Crystal  Method  Calculated band gap Eg [eV]  experiment
alpha-Ca3N2  GW (G₀W₀@r2SCAN)  2.19  band gap = 1.55 eV (α, anti-bixbyite)